We ran r²SCAN on HSE06 geometries on a F–N defect pair (F_O–N_O) in periclase (MgO) (charge state +1, total spin 1/2, approximate point group C2) and found that its total fluorine spin population is 0.00 electrons, its total magnesium spin population is 0.06 electrons, its total nitrogen spin population is 0.76 electrons and its total oxygen spin population is 0.18 electrons.

When a F–N defect pair (F_O–N_O) in HfSiO₄ in I4₁/amd, No. 141 (Q = +1, S = 1/2, point group ~Cs) is calculated with PBEsol on HSE06 geometries, the total fluorine spin population is 0.00 electrons, the total hafnium spin population is -0.01 electrons, the total nitrogen spin population is 0.79 electrons, the total oxygen spin population is 0.21 electrons and the total silicon spin population is 0.01 electrons.